Simulation summary

tetragonal Y2RuZn4 (No. 129) by r²SCAN -> Ru-site Vzz 14.4 ×10²¹ V/m², asymmetry parameter η of the Ru EFG tensor 0.00, magnitude of the Ru quadrupole coupling constant 160 MHz, max. NQR freq. (Ru) 48.0 MHz, Zn-site Vzz -4.89 ×10²¹ V/m², asymmetry parameter η of the Zn EFG tensor 0.65
monoclinic FeGe2F6 (No. 15) by r2SCAN+U+rVV10 -> Fe-site Vzz 18.4 ×10²¹ V/m², asymmetry parameter η of the Fe EFG tensor 0.63, Ge-site Vzz -12.2 ×10²¹ V/m², asymmetry parameter η of the Ge EFG tensor 0.50, magnitude of the Ge quadrupole coupling constant 57.8 MHz, max. NQR freq. (Ge) 9.44 MHz
triclinic Rb2LaHgF8 (No. 2) by r²SCAN -> Rb-site Vzz -7.48 ×10²¹ V/m², asymmetry parameter η of the Rb EFG tensor 0.30, magnitude of the Rb quadrupole coupling constant 24.1 MHz, max. NQR freq. (Rb) 12.2 MHz, La-site Vzz 17.7 ×10²¹ V/m², asymmetry parameter η of the La EFG tensor 0.55
tetragonal BaNi2Zn9 (No. 141) by r²SCAN -> Ba-site Vzz 0.80 ×10²¹ V/m², asymmetry parameter η of the Ba EFG tensor 0.00, magnitude of the Ba quadrupole coupling constant 4.55 MHz, max. NQR freq. (Ba) 2.27 MHz, Ni-site Vzz 2.66 ×10²¹ V/m², asymmetry parameter η of the Ni EFG tensor 0.23
triclinic AgGaIBr3 (No. 1) by r2SCAN+rVV10 -> Ag-site Vzz -2.17 ×10²¹ V/m², asymmetry parameter η of the Ag EFG tensor 0.32, Ga-site Vzz 0.79 ×10²¹ V/m², asymmetry parameter η of the Ga EFG tensor 0.23, magnitude of the Ga quadrupole coupling constant 3.27 MHz, max. NQR freq. (Ga) 1.65 MHz
monoclinic Li3CoMnO5 (No. 12) by r2SCAN+U -> Co-site Vzz 1.47 ×10²¹ V/m², asymmetry parameter η of the Co EFG tensor 0.11, magnitude of the Co quadrupole coupling constant 14.9 MHz, max. NQR freq. (Co) 3.19 MHz, Mn-site Vzz -3.53 ×10²¹ V/m², asymmetry parameter η of the Mn EFG tensor 0.43
hexagonal Zr6RuSn2 (No. 189) by r²SCAN -> Ru-site Vzz 16.9 ×10²¹ V/m², asymmetry parameter η of the Ru EFG tensor 0.00, magnitude of the Ru quadrupole coupling constant 188 MHz, max. NQR freq. (Ru) 56.3 MHz, Sn-site Vzz 16.6 ×10²¹ V/m², asymmetry parameter η of the Sn EFG tensor 0.00
tetragonal UNi2B2C (No. 139) by r²SCAN -> Ni-site Vzz 1.16 ×10²¹ V/m², asymmetry parameter η of the Ni EFG tensor 0.06, magnitude of the Ni quadrupole coupling constant 4.56 MHz, max. NQR freq. (Ni) 2.28 MHz, B-site Vzz -0.90 ×10²¹ V/m², asymmetry parameter η of the B EFG tensor 0.08
tetragonal Ba2Au3In4Sb (No. 115) by r²SCAN -> Ba-site Vzz -3.69 ×10²¹ V/m², asymmetry parameter η of the Ba EFG tensor 0.37, magnitude of the Ba quadrupole coupling constant 21.1 MHz, max. NQR freq. (Ba) 10.8 MHz, Sb-site Vzz -18.3 ×10²¹ V/m², asymmetry parameter η of the Sb EFG tensor 0.00
Sc8CN3 (R-3m) by r²SCAN -> C-site Vzz 0.76 ×10²¹ V/m², asymmetry parameter η of the C EFG tensor 0.00, N-site Vzz 0.82 ×10²¹ V/m², asymmetry parameter η of the N EFG tensor 0.76, magnitude of the N quadrupole coupling constant 0.403 MHz, max. NQR freq. (N) 0.379 MHz
monoclinic LaAcCuS4 (No. 11) by r²SCAN -> La-site Vzz 4.44 ×10²¹ V/m², asymmetry parameter η of the La EFG tensor 0.83, magnitude of the La quadrupole coupling constant 22.1 MHz, max. NQR freq. (La) 4.39 MHz, Cu-site Vzz 4.68 ×10²¹ V/m², asymmetry parameter η of the Cu EFG tensor 0.95
tetragonal Sr2NiAl4Ge2 (No. 139) by r²SCAN -> Ge-site Vzz 1.31 ×10²¹ V/m², asymmetry parameter η of the Ge EFG tensor 0.00, magnitude of the Ge quadrupole coupling constant 6.19 MHz, max. NQR freq. (Ge) 1.03 MHz